Calculated properties

According to RPBE on r2SCAN geometries, Ge diffusing by the vacancy mechanism in TiSi (Pnma) (on Si's site, paired with a vacancy of Si, axes b < c < a, rich limits set by the pure elements or spontaneous vacancies, ignoring other compounds) (remark: the same calculation in r2SCAN missed its lab check; diffusion in real samples may be far faster) has an Ea for diffusion, equilibrium cv, Ti-rich of 3.75 eV and an Ea for diffusion, equilibrium cv, Si-rich of 5.23 eV.

According to r2SCAN molecular dynamics, the recoil ejection of Hf from the surface of monoclinic HfO₂(001) fluorinated with 7.6 bridging F/nm² (kick 25° from the outward normal at a random open azimuth to the Hf atom, which has 4 Hf-O and 2 Hf-F bonds to the surface and lies 1.13 Å below the highest atom, 1.06 nm² cell at 0 K, one trajectory after a recoil of 30.67 eV) (remark: may be off, as the trajectory didn't conserve energy well) has an increase in potential energy at t = 288.87 fs of 16.27 eV, an increase in potential energy at t = 322.61 fs of 17.61 eV and an increase in potential energy at t = 375.05 fs of 19.15 eV.

At the DD-r2SCAN level, N on Si's site next to Sn on Si's site in diamond cubic Si (Fd-3m) (net spin 1 μB at charge 0 and 0 μB at charge -1) shows a configuration coordinate displacement ΔQ for the 0/-1 transition of 2.46 amu^½ Å and a maximum displacement of any atom between the q = 0 and q = -1 geometries of 0.29 Å.

According to rev-vdW-DF2, the band of the bend of OH bonded to two Al (the highest in wavenumber of 3 such; 3 modes per cell) at the reacting site before the step O-H* + Si(nPr)Cl3 → O-Si(nPr)Cl2* + HCl on hydroxylated α-Al₂O₃(0001) surface with 15.3 bridging OH groups per nm² (1.4 nm² cell) (remark: not checked against measurements) has an infrared band strength per cell for out-of-plane polarisation of 25 km/mol.

At the harmonic transition-state theory on r2SCAN+rVV10//rev-vdW-DF2 level, the reaction SiClI* → SiI* + Cl* on Si-terminated Mo5Si3(110) (remark: the same calculation in rev-vdW-DF2 missed its lab check on barriers) shows a base-10 logarithm of the forward reaction rate constant in s⁻¹ at 200 °C of 3.5, a base-10 logarithm of the forward reaction rate constant in s⁻¹ at 300 °C of 5.1, a base-10 logarithm of the forward reaction rate constant in s⁻¹ at 400 °C of 6.2 and a base-10 logarithm of the per-site reverse rate constant in s⁻¹ at 300 °C and unit coverages of 1.8.

At the r2SCAN on HSE06 geometries level, a complex of vanadium incorporated on the Si sublattice and interstitial H in 4H-SiC (4H polytype, charge 0, spin 1, on the quasi-cubic site of Si, about Cs symmetry, nucleus: V with 1 H at 1.74 Å and 5 C at 1.97 to 2.54 Å, part of the defect and with the most spin) shows a spin-up minus spin-down electron count in the atom's Voronoi cell of 1.709 electrons.

According to DFT-HSE06, a complex of Al incorporated on the Ge sublattice and N incorporated on the O sublattice in alpha-quartz GeO₂ (P3₁21) (charge +1, spin 1/2, about C1 symmetry, nucleus: Ge with 4 O at 1.72 to 1.88 Å, 2.92 Å from the atom with the most spin) (remark: the isotropic part lacks core polarization) has an isotropic hyperfine coupling A_iso of the ⁷³Ge nucleus of 4.80 MHz and a ⁷³Ge dipolar hyperfine constant T (A∥ = a_iso + 2T) of -0.25 MHz.

At the rev-vdW-DF2 level, the elementary step CCOH* + * → CCO* + H* on Ir(100) (remark: this method missed its lab check) shows an activation barrier relative to the adsorbed reactant of 1.11 eV.